First-principles data

CrGa2Te4 (P-3m1, No. 164) was studied in r2SCAN+rVV10, where its magnitude of e²qQ/h at the Cr site equals 1.23 MHz and its highest ν_NQR(Cr) equals 0.617 MHz.
Within r2SCAN+rVV10, ZnCu2GeTe4 (I-42m, No. 121) is found to have a magnitude of e²qQ/h at the Zn site of 1.82 MHz, a highest ν_NQR(Zn) of 0.545 MHz, an electric field gradient (EFG) Vzz at germanium nuclei of 0.36 ×10²¹ V/m², a η of the EFG at Ge of 0.00, a magnitude of e²qQ/h at the Ge site of 1.69 MHz and a highest ν_NQR(Ge) of 0.281 MHz.
BiLiP2O7 (P2_1, No. 4) was studied in r²SCAN, where its magnitude of e²qQ/h at the Bi site equals 202 MHz and its highest ν_NQR(Bi) equals 32.9 MHz.
CsCuCdF6 (Imma) was studied in r²SCAN, where its magnitude of e²qQ/h at the Cu site equals 26.4 MHz, its highest ν_NQR(Cu) equals 13.2 MHz, its electric field gradient (EFG) Vzz at cadmium nuclei equals 8.41 ×10²¹ V/m² and its η of the EFG at Cd equals 0.75.
RuScLa (P4/nmm, No. 129) was studied in r²SCAN, where its magnitude of e²qQ/h at the Sc site equals 11.3 MHz, its highest ν_NQR(Sc) equals 2.43 MHz, its electric field gradient (EFG) Vzz at ruthenium nuclei equals 15.6 ×10²¹ V/m², its η of the EFG at Ru equals 0.00, its magnitude of e²qQ/h at the Ru site equals 174 MHz and its highest ν_NQR(Ru) equals 52.1 MHz.
CrAsS (Pca2_1, No. 29) was studied in r²SCAN, where its magnitude of e²qQ/h at the As site equals 277 MHz, its highest ν_NQR(As) equals 139 MHz, its electric field gradient (EFG) Vzz at sulfur nuclei equals 10.3 ×10²¹ V/m², its η of the EFG at S equals 0.05, its magnitude of e²qQ/h at the S site equals 17.4 MHz and its highest ν_NQR(S) equals 8.68 MHz.
Within r²SCAN, Hg2SrLiF8 (P-1, No. 2) is found to have a magnitude of e²qQ/h at the Sr site of 10.3 MHz and a highest ν_NQR(Sr) of 1.57 MHz.
NpHgNaBr6 (P312, No. 149) was studied in r2SCAN+U, where its magnitude of e²qQ/h at the Br site equals 171 MHz and its highest ν_NQR(Br) equals 89.1 MHz.